Calculated properties

Mo(110)-(2×1)-O, 0.5 ML O in threefold hollow sites, one impact of a neutral 50 eV Ar atom, incident at 75° from the normal, on a line that passes 1.77 Å from O 1.1 Å above the top and 0.94 Å from O 1.1 Å above the top, slab at 0 K, at the moment of the greatest force on the projectile / r²SCAN+rVV10 on r²SCAN geometries (remark: not checked against measurements; one trajectory, not a mean) / potential energy relative to the slab at rest and the projectile at infinity: 4.80 eV
initially bare Si(100), with buckled dimers (p(2×2)), after adding 8.5 F per nm², one impact of a neutral 25 eV Ar atom, incident along the normal, aimed at a point 0.1 Å from the highest Si atom, on a line that passes 0.78 Å from F 1.4 Å above the top and 0.10 Å from Si at the top, slab at 0 K, at the moment of the greatest force on the projectile / RPBE on r²SCAN geometries (remark: not checked against measurements; one trajectory, not a mean) / potential energy relative to the slab at rest and the projectile at infinity: 7.86 eV
bare α-quartz SiO2(0001), closed by siloxane bridges, one impact of a neutral 25 eV Kr atom, incident along the normal, aimed at a point 0.1 Å from the highest Si atom, on a line that passes 1.57 Å from O at the top and 1.51 Å from O 0.1 Å below the top, slab at 0 K, at the moment of the greatest force on the projectile / r²SCAN (remark: not checked against measurements; one trajectory, not a mean) / potential energy relative to the slab at rest and the projectile at infinity: 13.18 eV
bare Cu(111) slab, one impact of a neutral 5 eV F atom, incident along the normal, on a line that passes 0.71 Å from Cu at the top and 1.90 Å from Cu at the top, slab at 0 K, at the moment of the greatest force on the projectile / r²SCAN (remark: not checked against measurements; one trajectory, not a mean) / potential energy relative to the slab at rest and the projectile at infinity: 1.62 eV
(0001) surface of β-Si3N4 bearing 6.0 Si-H and 6.0 NH per nm², one impact of a neutral 50 eV Ar atom, incident along the normal, on a line that passes 0.10 Å from H 0.6 Å above the top and 0.53 Å from N 0.2 Å below the top, slab at 0 K, at the moment of the greatest force on the projectile / RPBE on r²SCAN geometries (remark: not checked against measurements; one trajectory, not a mean) / potential energy relative to the slab at rest and the projectile at infinity: 11.64 eV
bare Ru(0001) slab, one impact of a neutral 75 eV Ar atom, incident along the normal, aimed at a point 0.1 Å from the highest Ru atom, on a line that passes 0.10 Å from Ru at the top and 1.48 Å from Ru 2.0 Å below the top, slab at 0 K, at the moment of the greatest force on the projectile / r²SCAN (remark: not checked against measurements; one trajectory, not a mean) / potential energy relative to the slab at rest and the projectile at infinity: 55.27 eV
bare a-Al2O3, one impact of a neutral 25 eV H atom, incident along the normal, aimed at a point 0.1 Å from the highest Al atom, on a line that passes 0.10 Å from Al 0.5 Å below the top and 1.69 Å from O at the top, slab at 0 K, at the moment of the greatest force on the projectile / r²SCAN (remark: not checked against measurements; one trajectory, not a mean; a learned potential made the glass) / potential energy relative to the slab at rest and the projectile at infinity: 23.83 eV
free monolayer of h-BN, one impact of a neutral 25 eV Kr atom, incident along the normal, aimed at a point 0.1 Å from the highest B atom, on a line that passes 0.10 Å from B at the top and 1.38 Å from N at the top, slab at 0 K, at the moment of the greatest force on the projectile / PBEsol on r²SCAN geometries (remark: not checked against measurements; one trajectory, not a mean) / potential energy relative to the slab at rest and the projectile at infinity: 9.11 eV
adsorbate-free TiN(100), one impact of a neutral 25 eV Xe atom, incident along the normal, on a line that passes 1.08 Å from N at the top and 1.12 Å from Ti 0.2 Å below the top, slab at 0 K, at the moment of the greatest force on the projectile / r²SCAN (remark: not checked against measurements; one trajectory, not a mean) / potential energy relative to the slab at rest and the projectile at infinity: 11.05 eV
monolayer of WS2, one impact of a neutral 15 eV Ar atom, incident along the normal, aimed at a point 0.1 Å from the highest W atom, on a line that passes 1.77 Å from S at the top and 1.80 Å from S at the top, slab at 0 K, at the moment of the greatest force on the projectile / PBEsol on r²SCAN geometries (remark: not checked against measurements; one trajectory, not a mean) / potential energy relative to the slab at rest and the projectile at infinity: 8.43 eV